First-principles data

At the HSE06 on r2SCAN geometries level, an O atom (bonded to 3 In and 1 Ga; 3.87 Å from the defect) at interstitial H (charge -1; as H on metal; nearest metals In at 1.8 Å, In at 2.0 Å, Zn at 2.4 Å, Zn at 2.7 Å and In at 3.2 Å) in amorphous oxide with a metal composition of In:Ga:Zn = 2:1:2 (remark: such values missed their lab check; a learned potential made the glass; usually not the lowest form at this charge) shows a C_Q(¹⁷O) of 2.70 MHz.
At the LAK on r2SCAN geometries level, an O atom (bonded to 2 In and 1 Ga; 3.84 Å from the defect) at an O vacancy with one H 3.1 Å away (charge -1; as H on metal; the missing O was bonded to 3 Ga; the metals nearest to the vacant site are Ga at 1.6 Å, Ga at 2.3 Å, Ga at 2.6 Å, Ga at 3.0 Å and Zn at 3.2 Å) in amorphous oxide with a metal composition of In:Ga:Zn = 1:4:1 (remark: such values missed their lab check; a learned potential made the glass; it may ionize in a larger cell; metals trap two of the electrons, and in HSE06 such forms are almost never as stable as charge +1; includes a lasting rearrangement of the glass) shows a C_Q(¹⁷O) of 5.15 MHz.
According to LAK on r2SCAN geometries, an O atom (bonded to 3 Ga; 2.70 Å from the defect) (the higher in coupling of 2 such) at interstitial H (charge -1; as H on metal; nearest metals Ga at 1.6 Å, Ga at 2.0 Å, Ga at 2.7 Å, Ga at 2.9 Å and Ga at 2.9 Å) in amorphous Ga₂O₃ (a-Ga₂O₃) (remark: such values missed their lab check; a learned potential made the glass; usually not the lowest form at this charge) has a C_Q(¹⁷O) of 5.21 MHz.
At the LAK on r2SCAN geometries level, an O atom (bonded to 4 In; 3.34 Å from the defect) at interstitial H (charge -1; as H on metal; nearest metals Zn at 1.7 Å, In at 1.8 Å, Ga at 2.8 Å, In at 3.3 Å and In at 3.4 Å) in amorphous In-Ga-Zn oxide (In:Ga:Zn = 4:1:1) (remark: such values missed their lab check; a learned potential made the glass; usually not the lowest form at this charge) shows a C_Q(¹⁷O) of -3.22 MHz.
According to r²SCAN, an O atom (bonded to 3 In and 1 Zn; 3.31 Å from the defect) at an O vacancy (charge 0; the missing O was bonded to 3 In and 1 Zn; nearest metals In at 1.7 Å, Zn at 1.9 Å, In at 2.5 Å, In at 2.6 Å and In at 3.2 Å) in amorphous oxide with a metal composition of In:Ga:Zn = 2:1:3 (remark: such values missed their lab check; a learned potential made the glass; includes a lasting rearrangement of the glass) has a C_Q(¹⁷O) of 1.48 MHz and a η (EFG) of 0.72.
According to LAK on r2SCAN geometries, an O atom (bonded to 2 Ga and 1 Zn; 3.61 Å from the defect) (the lower in coupling of 2 such) at an O vacancy (charge +2; the missing O was bonded to 4 Zn; nearest metals Zn at 2.2 Å, Zn at 2.6 Å, Zn at 2.8 Å, Ga at 3.1 Å and Zn at 3.3 Å) in amorphous oxide of Ga and Zn in the atomic ratio 1:2 (remark: such values missed their lab check; a learned potential made the glass; includes a lasting rearrangement of the glass; the sign means little, as η is near 1) has a C_Q(¹⁷O) of -3.74 MHz.
At the LAK on r2SCAN geometries level, an O atom (bonded to 1 In, 1 Ga and 1 Zn; 3.75 Å from the defect) at an O vacancy (charge +2; the missing O was bonded to 3 In and 1 Zn; nearest metals Zn at 2.1 Å, In at 2.3 Å, In at 2.4 Å, In at 2.6 Å and Ga at 3.8 Å) in amorphous oxide with a metal composition of In:Ga:Zn = 3:1:1 (remark: such values missed their lab check; a learned potential made the glass; the sign means little, as η is near 1) shows a C_Q(¹⁷O) of -3.52 MHz.
According to r²SCAN, an O atom (bonded to 2 Ga and 1 Zn; 3.63 Å from the defect) at interstitial H (charge -1; as H on metal; nearest metals Ga at 1.7 Å, Zn at 1.8 Å, Ga at 2.2 Å, Zn at 3.0 Å and Ga at 3.1 Å) in amorphous oxide of Ga and Zn in the atomic ratio 2:1 (remark: such values missed their lab check; a learned potential made the glass; usually not the lowest form at this charge; the sign means little, as η is near 1) has a C_Q(¹⁷O) of -4.54 MHz and a η (EFG) of 0.95.
According to r²SCAN, an O atom (bonded to 1 In and 2 Ga; 3.23 Å from the defect) (the higher in coupling of 2 such) at an O vacancy (charge 0; the missing O was bonded to 3 Ga; nearest metals Ga at 1.5 Å, Ga at 1.6 Å, Ga at 2.6 Å, In at 3.1 Å and Ga at 3.4 Å) in amorphous oxide of In and Ga in the atomic ratio 1:2 (remark: such values missed their lab check; a learned potential made the glass) has a C_Q(¹⁷O) of 6.44 MHz and a η (EFG) of 0.63.
According to HSE06 on r2SCAN geometries, an O atom (bonded to 1 In and 2 Ga; 3.04 Å from the defect) at interstitial H (charge +1; as a hydroxyl; nearest metals Ga at 2.4 Å, Ga at 2.5 Å, Ga at 2.7 Å, Ga at 2.7 Å and In at 3.5 Å) in amorphous In-Ga oxide (In:Ga = 1:5) (remark: such values missed their lab check; a learned potential made the glass; includes a lasting rearrangement of the glass) has a C_Q(¹⁷O) of 4.69 MHz.
At the LAK on r2SCAN geometries level, an O atom (bonded to 2 In, 1 Ga and 1 Zn at 2.04 to 2.24 Å) in amorphous In-Ga-Zn oxide (In:Ga:Zn = 1:3:6) (defect-free, quenched sample 6) (remark: such values missed their lab check; a learned potential made the glass) shows a C_Q(¹⁷O) of 2.38 MHz.
According to LAK on r2SCAN geometries, an O atom (bonded to 2 Ga and 1 Zn at 1.84 to 2.07 Å) in amorphous oxide of Ga and Zn in the atomic ratio 1:1 (defect-free, quenched sample 4) (remark: such values missed their lab check; a learned potential made the glass) has a C_Q(¹⁷O) of 5.31 MHz.
According to HSE06 on r2SCAN geometries, an O atom (bonded to 2 In and 2 Zn; 3.82 Å from the defect) at an O vacancy with one H 4.0 Å away (charge -1; as H on metal; the missing O was bonded to 4 Zn; the metals nearest to the vacant site are In at 1.9 Å, Zn at 2.0 Å, Zn at 2.0 Å, Zn at 2.0 Å and In at 3.2 Å) in amorphous In-Zn oxide (In:Zn = 1:5) (remark: such values missed their lab check; a learned potential made the glass; it may ionize in a larger cell; metals trap two of the electrons, and in HSE06 such forms are almost never as stable as charge +1; the sign means little, as η is near 1) has a C_Q(¹⁷O) of -2.93 MHz.
At the LAK on r2SCAN geometries level, an O atom (bonded to 2 In and 1 Zn; 2.89 Å from the defect) at an O vacancy with one H 3.5 Å away (charge -1; as H on metal; the missing O was bonded to 3 In and 1 Ga; the metals nearest to the vacant site are In at 1.6 Å, In at 1.8 Å, In at 2.2 Å, Zn at 3.5 Å and Ga at 3.6 Å) in amorphous InGaZnO₄ (a-InGaZnO₄) (remark: such values missed their lab check; a learned potential made the glass; metals trap two of the electrons, and in HSE06 such forms are almost never as stable as charge +1) shows a C_Q(¹⁷O) of 4.61 MHz.
According to r²SCAN, an O atom (bonded to 1 In and 2 Zn; 2.89 Å from the defect) at an O vacancy holding one H (charge +1; as H on metal; the missing O was bonded to 3 In and 1 Zn; nearest metals In at 2.1 Å, Zn at 2.4 Å, In at 2.6 Å, In at 2.7 Å and In at 3.0 Å) in amorphous In-Zn oxide (In:Zn = 2:1) (remark: such values missed their lab check; a learned potential made the glass; includes a lasting rearrangement of the glass) has a C_Q(¹⁷O) of 2.21 MHz and a η (EFG) of 0.89.
At the LAK on r2SCAN geometries level, an O atom (bonded to 1 In and 2 Ga at 1.85 to 2.16 Å) in amorphous oxide with a metal composition of In:Ga:Zn = 1:2:1 (defect-free, quenched sample 7) (remark: such values missed their lab check; a learned potential made the glass) shows a C_Q(¹⁷O) of 5.38 MHz.